r²SCAN predicts that ZrNb2Ga (Cmcm) has a bare intraband plasma frequency ħω_p of 4.17 eV, a lowest principal unscreened plasma frequency of 2.73 eV, a ħω of the lowest plasmon of 18.43 eV, a negative of the ratio of the real to the imaginary part of the permittivity at 633 nm of 0.15, an α_s (opaque sample) of 38 % and a T_vis of a 10 nm film of 22 %. r²SCAN predicts that Eu2TeF2 (I4/mmm) has an electron effective mass m* of 0.52 m_e. r²SCAN predicts that Cu13As2 (P-1) has an average QTAIM atomic volume of Cu of 11.6 Å3 and an average QTAIM atomic volume of As of 16.6 Å3. r2SCAN+SOC predicts that C12H14O3 (P-1) has a valence-band spin-splitting energy of 0.00 meV, a valence-band spin-splitting coefficient α of 0.00 eV Å, a conduction-band spin splitting Δ_c of 0.00 meV and a linear spin-splitting coefficient of the conduction band of 0.00 eV Å. HSE predicts that Ba4Cr2NbS9 (P321) has a calculated energy band gap of 1.35 eV. r²SCAN predicts that SrInAsO (P6_3mc) has a m_e* (∥ ab) of 0.12 m_e and a c-axis electron effective mass of 0.32 m_e. r2SCAN+SOC gives AsOF (Cc) a valence-band spin-splitting energy of 0.00 meV and a conduction-band spin splitting Δ_c of 83 meV. r2SCAN+rVV10 predicts that Ga4GeSe7 (Pc) has an average Bader charge of Ga of 1.06 e, an average Bader charge of Ge of 0.73 e and an average Bader charge of Se of -0.71 e. r2SCAN+rVV10 gives C15H13Br2MnN3 (P-1) an electron effective mass m* of 17.00 m_e. r²SCAN predicts that ScTiAl4 (F-43m) has an interband contribution to ε_2 at 0.5 eV of 48, an interband contribution to ε_2 at 0.75 eV of 33, an interband contribution to ε_2 at 1 eV of 31, an interband contribution to ε_2 at 1.25 eV of 34, an interband contribution to ε_2 at 1.5 eV of 34 and an interband contribution to ε_2 at 2 eV of 32. r2SCAN+rVV10 gives MgSnSb2 (I-42d) a pressure derivative of the band gap of 113 meV/GPa, a calculated change in band gap per unit volumetric strain of -4.78 eV, a calculated hydrostatic deformation potential of the lowest direct gap (dE/d ln V) of -4.78 eV and an inverse volume compressibility of 42.2 GPa. r2SCAN+rVV10 gives C16H18Cu3N2O18P4 (P-1) an elastic constant C24 of -6.2 GPa, an elastic constant C25 of -8.6 GPa, an elastic constant C26 of 30.2 GPa, an elastic constant C34 of 8.3 GPa, an elastic constant C35 of -19.7 GPa and an elastic constant C36 of 1.2 GPa. r²SCAN gives Co14NiGe (Amm2) a ΔE_f of 0.02 eV/atom. r2SCAN+rVV10 gives CsYHgSe3 (Cmcm) a hole effective mass along a of 0.29 m_e, a m_h* (∥ c) of 1.3 m_e and an effective mass of holes in the b direction of 4.6 m_e. r²SCAN predicts that Mg14NiSn (Amm2) has a density of states at the Fermi level of 0.35 per eV per atom. r2SCAN+rVV10 predicts that CsTlTiBr6 (P312) has an effective hole mass parallel to the ab plane of 3.2 m_e and a m_h* (∥ c) of 10 m_e. r²SCAN gives Ni4Au2Si7 (C2/m) a shear modulus of 72.9 GPa, a Young modulus of 191 GPa, a transverse contraction ratio of 0.31, a density ρ of 7.65 g cm⁻³, an inverse volume compressibility of 166 GPa and an A_U of 0.81. HSE predicts that Ag2HgCl4 (I-42m) has a calculated energy band gap of 2.54 eV. r²SCAN predicts that YPtAu (Cmcm) has an optical absorption per unit volume of a small spherical particle in water between 400 and 700 nm of 15 μm²/μm³ and an optical absorption per unit volume of a small spherical particle in water between 700 and 1350 nm of 7.5 μm²/μm³. r2SCAN+U predicts that V5O12 (P1) has a N_V (300 K) of 8.8e+19 per cm³, a VB1–VB2 splitting in the spin channel of the VBM of 1.26 eV and an absolute energy difference between the majority- and minority-spin VBMs of 1.42 eV. r2SCAN+rVV10 predicts that CaMgBi (I4/mmm) has a reflectivity at 450 nm of 47 %, a reflectivity at 550 nm of 46 %, a reflectivity at 633 nm of 45 % and a reflectivity at 650 nm of 45 %. r²SCAN predicts that La3AsO6 (Cmc2_1) has a V/N of 17.0 A^3/atom. r2SCAN+U+rVV10 predicts that FeCr2O8(NO2) (C2/m) has a number of electrons in occupied 2p states per O atom of 4.5 and an occupied O 2p band center relative to the valence band maximum of -2.88 eV. r²SCAN predicts that ScMgCu4Zn2 (P4/mmm) has a resistivity–mean free path product along the worst axis of 10.4 ×10⁻¹⁶ Ω m².